Simulation summary

non-crystalline Si3N4 with 4.3 surface NH2 and 4.3 surface NH per square nanometer, reaction N-H* + MoCl5 → N-MoCl4* + HCl at a full inhibitor layer of 2,2,6,6-tetramethyl-3,5-heptanedione (enol) (bound by Hthd + NH2* → C11H19O2* + NH3; 1.7 per nm²), less one molecule per cell,, surface cell area 1.16 nm², p = 10 Pa
functional: transition-state theory on rev-vdW-DF2//r2SCAN+rVV10
remark: not checked against measurements; an unconfirmed saddle; its edge-sharing tetrahedra may be unusually reactive; one patch of a glass that a learned potential made; the adsorbed precursor is ionized, so this holds only at about one per cell; the reference layer relaxed to a lower form; the slab has a lower form; with estimated vibrations
log10 of net reaction events per site per second at 250 °C, disregarding competing reactions: 3.8
log10 of net reaction events per site per second at 400 °C, disregarding competing reactions: 3.3
log10 of net reaction events per site per second at 550 °C, disregarding competing reactions: 2.6

clean (110) surface of tungsten, reaction W-[C2H6Si]* + HfCl4 → W-HfCl3* + [C2H6Si]Cl* at a full inhibitor layer of dichlorodimethylsilane (bound by SiMe2Cl2 → SiC2H6* + 2 Cl*; 2.0 per nm²), surface cell area 1.48 nm², p = 10 Pa
functional: transition-state theory on optB88-vdW//r2SCAN+rVV10
remark: not checked against measurements; from a constrained structure, not a true saddle; the product can fall back, so it assumes a further step that takes 1 s; with estimated vibrations
log10 of net reaction events per site per second at 150 °C, disregarding competing reactions: -25.1
log10 of net reaction events per site per second at 250 °C, disregarding competing reactions: -23.0
log10 of net reaction events per site per second at 350 °C, disregarding competing reactions: -21.5